Simulation summary

interstitial C at the asymmetric 52.2° grain boundary (3 -4 0)/(2 -11 10) (Σ75) in bcc Mo, site ranked 72 of 140 from the most stable by a learned potential, 0.67 solute atoms per nm²; DFT (PBEsol) (remark: not checked against measurements); segregation energy from its most stable site in bulk Mo (negative if bound) -0.89 eV
α-quartz SiO2, C at the Si position (C_Si), spin state with total moment 1 μB for defect charge -1 and 0 μB for defect charge -2; HSE06 hybrid DFT (remark: it has rearranged away from the named sites; one charge is never the lowest (negative U); the same atoms are lower as another defect); mass-weighted displacement ΔQ between the charge states (-1/-2) 3.85 amu^½ Å; largest displacement of an atom between the charge states (-1/-2) 0.42 Å
the transition state of the gas-phase ligand exchange TaF5 + SiH(CH3)3 → TaHF4 + SiF(CH3)3, singlet path; ωB97X-D3(BJ); Ta-F distance (breaking bond) 2.03 Å; Ta-F Mayer bond order (breaking bond) 0.55; Si-H distance (breaking bond) 1.77 Å; Si-H Mayer bond order (breaking bond) 0.37; Ta-H distance (forming bond) 1.86 Å; Ta-H Mayer bond order (forming bond) 0.56
Si in Fd-3m, interstitial Co at the Frank partial of interstitial type, Burgers vector 1/3⟨111⟩, line along ⟨110⟩, fault plane (111), core structure: 5/7 ring, with every atom fourfold, one defect per 15.4 Å of line; HSE06 on r²SCAN geometries (remark: the same calculation in r2SCAN missed its lab check); binding energy to the dislocation (positive if they attract, Fermi level at mid-gap, charge 0 at the core and +1 in the bulk) 0.26 eV; binding energy to the dislocation (positive if they attract, charge 0) 0.81 eV
4H-SiC in #186, P–B defect pair (P_Si–B_Si), lowest formation energy configuration for each q; HSE06 hybrid DFT (remark: not checked against measurements); change in formation energy at a hydrostatic volume change of -1.5% (charge 0) -202 meV; change in formation energy at a hydrostatic volume change of +1.5% (charge 0) 194 meV; change in formation energy at -2% biaxial strain in the (001) plane (charge 0) -516 meV; change in formation energy at +2% biaxial strain in the (001) plane (charge 0) 455 meV; change in formation energy at -1% strain under uniaxial stress along [100] in the most favourable orientation (charge 0) -99 meV; change in formation energy at +1% strain under uniaxial stress along [100] in the most favourable orientation (charge 0) 92 meV
gas-phase reaction Y(OtBu)3 + NH3 → Y(NH2)(OtBu)2 + tBuOH; transition-state theory on PBE0-D3(BJ) (remark: not checked against measurements; the saddle lies below the separated products; the reactants first form a complex; the barrier from the reactants' complex may be much higher); log10 of the rate per molecule in s⁻¹ under 100 Pa of the co-reactant (200 °C) -0.6; log10 of the rate per molecule in s⁻¹ under 100 Pa of the co-reactant (300 °C) 1.0; log10 of the rate per molecule in s⁻¹ under 100 Pa of the co-reactant (400 °C) 2.1
bare MgO(100), O atom (bonded to C, and to Mg of the surface) of intact adsorbed HCOOH, coverage 0.71 per nm²; r²SCAN ΔSCF on r²SCAN+rVV10 geometries (remark: at best metastable, as a reacted form is lower); core-level O 1s binding energy (from the vacuum level of the adsorbate-free surface, calibrated to one measured line) 535.08 eV; core-level O 1s binding-energy shift (relative to the substrate's own line) 1.20 eV; initial-state part of the O 1s shift (relative to the substrate's own line) 0.42 eV; final-state (screening) part of the O 1s shift (relative to the substrate's own line) 0.78 eV
Cl_O in amorphous In-Ga-Zn-O (In:Ga:Zn = 4:1:1), at an O position whose bonds to In were 2.12, 2.15, 2.17 and 2.20 Å long before the defect was created; HSE06 hybrid DFT (remark: a learned potential made the glass; not checked against measurements; one site in one model); reaction energy of filling the O vacancy (negative if favourable) (from ½Cl2, charge 0 when empty and +1 when filled, Fermi level at the conduction band minimum) -1.61 eV; reaction energy of filling the O vacancy (negative if favourable) (from ½Cl2, charge +2 when empty and +1 when filled, Fermi level at the conduction band minimum) -0.32 eV
P-substituted SiGe (F-43m, 3.7% P occupancy on the Si site, 8.7×10²⁰ cm⁻³), neutral dopants arranged periodically in an ordered alloy, cell fixed to the undoped r2SCAN cell; r2SCAN meta-GGA (remark: not checked against measurements); mean linear lattice strain if the cell were freed -0.057 %; linear lattice strain per dopant density -0.65 Å³; theoretical change in the band gap from the dopants' lattice strain alone -0.003 eV
(0001) face of ruthenium with 25% of its hcp hollows filled by oxygen in a 2×2 superstructure, Mo atom (bonded to 5 Cl, and to O of the surface) of intact adsorbed MoCl5, at a coverage of 0.99/nm²; r²SCAN ΔSCF on r²SCAN+rVV10 geometries (remark: not checked against measurements; at best metastable, as a reacted form is lower; about the mean of a spin-split line; less sure for a transition metal in a compound); core-level Mo 3d5/2 binding-energy shift (relative to Mo bonded to 6 C in gaseous hexacarbonylmolybdenum, after adding the adsorbate-free surface's work function) -0.97 eV; initial-state part of the Mo 3d5/2 shift (relative to Mo bonded to 6 C in gaseous hexacarbonylmolybdenum, after adding the adsorbate-free surface's work function) 1.85 eV; final-state (screening) part of the Mo 3d5/2 shift (relative to Mo bonded to 6 C in gaseous hexacarbonylmolybdenum, after adding the adsorbate-free surface's work function) -2.82 eV
melt-quenched amorphous InGaZnO4 (quench rate 3 K/ps), Ga atom (bonded to 4 O at 1.84 to 1.88 Å), defect-free, melt-quenched sample 3; HSE06 on r²SCAN geometries (remark: such values missed their lab check; a learned potential made the glass); quadrupole coupling C_Q of ⁷¹Ga 7.6 MHz
bare monoclinic HfO2(-111), surface Hf atom (bonded to 6 O, and to N of the adsorbate; 0.9 Å below the adsorbate-free surface's top heavy atom; one of 3 alike) beside the adsorbed product of the step HfCp(NMe2)3 → Hf(C5H5)(NMe2)2* + NMe2*, coverage 0.76 per nm²; HSE06 ΔSCF on r²SCAN+rVV10 geometries (remark: its lab check passed, but had no case like this; the product may have lower forms; less sure for a transition metal in a compound); core-level Hf 4f7/2 binding-energy shift (relative to the substrate's own line) -0.09 eV
bare Cu(111) slab, C atom (bonded to 2 H, C and Si) of intact adsorbed Si(nPr)(OMe)3, at a coverage of 0.67/nm²; r²SCAN ΔSCF on r²SCAN+rVV10 geometries (remark: not checked against measurements; the hole is probably overscreened in this small cell); core-level C 1s binding-energy shift (relative to C bonded to 2 H, C and Si in gaseous Si(nPr)(OMe)3, after adding the adsorbate-free surface's work function) 0.05 eV; final-state (screening) part of the C 1s shift (relative to C bonded to 2 H, C and Si in gaseous Si(nPr)(OMe)3, after adding the adsorbate-free surface's work function) -1.40 eV
zinc-blende SiGe in #216, vacancy–Ga defect pair (Va_Si–Ga_Si), atomically ordered alloy, net magnetization 1 μB/cell (q = -2), 0 μB/cell (q = -3); DD-r²SCAN (remark: the same atoms are lower as another defect; the pair isn't bound at some charges; such values missed their lab check); vertical photoionization energy (electron release from charge -3) 0.19 eV; vertical emission energy if radiative (hole capture at charge -3) 0.91 eV
W(110) (clean surface), hexanethiol adsorbed, slab cell with a surface area of 1.13 nm²; r²SCAN+rVV10; change in the cell's dipole moment on adsorption (positive if its positive end points outward) 0.73 e Å; change in work function on adsorption -1.18 eV; zero-point correction to the adsorption energy 0.01 eV; harmonic entropy of adsorption (250 °C, 1 bar) -208 J/(mol K)
BH3 on Co(0001); r²SCAN+rVV10//rev-vdW-DF2 (remark: the same calculation in rev-vdW-DF2 missed its lab check); adsorption energy (negative if bound) -2.44 eV